Q: What does HSE06 ΔSCF on r2SCAN+rVV10 geometries give for a C atom (in C6H16HfN2; bonded to 2 H, N and C; one of 2 alike) of the adsorbed product of the step O-H* + O-Hf(NEtMe)3* → (O)2Hf(NEtMe)2* + HNEtMe (earlier: Hf(NEtMe)4 binds at O-H and loses NEtMe as HNEtMe) on non-crystalline SiO2 carrying 4.1 OH per nm² of surface (adsorbate coverage of 0.69 per nm²) (remark: its lab check passed, but had no case like this; one small patch, and a learned potential made the glass; the surface is metastable, as it has a lower form; the product may have lower forms)?
A: The C 1s XPS peak position on a binding-energy scale zeroed at the adsorbate-free surface's vacuum level and calibrated with one measured line is 291.07 eV.